DFT results

r2SCAN gives AuCdHo in P-62m, #189 a mean atomic volume of 22.2 Å3/atom.